Simulation summary

With r2SCAN+U shifted to the HSE06 gap, we obtain for thortveitite-type cobalt pyroarsenate a principal refractive index at 589 nm (31° from a) of 1.88, a n (λ = 589 nm, E at 43° to c) of 1.90 and a refractive index at 589 nm for light polarized along b of 1.90.

Calculations on Tutton salt Rb2Cr(SO4)2·6H2O with r2SCAN+U shifted to the HSE06 gap yield a principal refractive index at 589 nm (28° from a) of 1.50, a refractive index at 589 nm for light polarized along b of 1.50 and a n (λ = 589 nm, E at 13° to c) of 1.51.

Calculations on triclinic NiRhF4 in P-1, triclinic with r2SCAN+U shifted to the HSE06 gap yield a n (λ = 589 nm, E at 39° to b) of 1.77, a principal refractive index at 589 nm (45° from a) of 1.81 and a n (λ = 589 nm, E at 43° to c) of 2.22.

Calculations on triclinic Rb2H7P3O9 in P-1, triclinic with r2SCAN shifted to the HSE06 gap yield a n (λ = 589 nm, E at 45° to c) of 1.49, a n (λ = 589 nm, E at 31° to b) of 1.50 and a principal refractive index at 589 nm (43° from a) of 1.53.

With r2SCAN+rVV10 shifted to the HSE06 gap, we obtain for triclinic C6H24F2N12O10P2 in P1, triclinic a n (λ = 589 nm, E at 4° to c) of 1.47, a principal refractive index at 589 nm (13° from a) of 1.67 and a n (λ = 589 nm, E at 23° to b) of 1.68.

With r2SCAN+rVV10 shifted to the HSE06 gap, we obtain for orthorhombic RbCaAlTe3 in Cmcm, orthorhombic a refractive index at 589 nm for light polarized along a of 2.52, a refractive index at 589 nm for light polarized along b of 2.45 and a refractive index n in the crystallographic c direction at λ = 589 nm of 2.54.

Calculations on monoclinic K2MgFeCl6 in C2/m, monoclinic with r2SCAN+U shifted to the HSE06 gap yield a n (λ = 589 nm, E at 56° to c) of 1.73, a refractive index at 589 nm for light polarized along b of 1.74 and a principal refractive index at 589 nm (12° from a) of 1.75.

With r2SCAN+rVV10 shifted to the HSE06 gap, we obtain for rhombohedral LaBrClF in R3m, rhombohedral a n(E ⊥ c) at 589 nm of 1.86 and a refractive index n in the crystallographic c direction at λ = 589 nm of 1.83.

With r2SCAN shifted to the HSE06 gap, we obtain for monoclinic K2PbHgF8 in P2/m, monoclinic a n (λ = 589 nm, E at 40° to c) of 1.50, a refractive index at 589 nm for light polarized along b of 1.56 and a principal refractive index at 589 nm (47° from a) of 1.59.

With r2SCAN+rVV10 shifted to the HSE06 gap, we obtain for triclinic C11H15N5S in P-1, triclinic a n (λ = 589 nm, E at 52° to c) of 1.64, a n (λ = 589 nm, E at 29° to b) of 1.79 and a principal refractive index at 589 nm (21° from a) of 1.94.

Calculations on monoclinic LiLaIn2Cl6 in C2/m, monoclinic with r2SCAN+rVV10 shifted to the HSE06 gap yield a refractive index at 589 nm for light polarized along b of 2.02, a principal refractive index at 589 nm (11° from a) of 2.02 and a n (λ = 589 nm, E at 46° to c) of 2.05.

Calculations on tetragonal Ga(NO2)(NO3)4 in I-4, tetragonal with r2SCAN+rVV10 shifted to the HSE06 gap yield a n(E ⊥ c) at 589 nm of 1.70 and a refractive index n in the crystallographic c direction at λ = 589 nm of 1.66.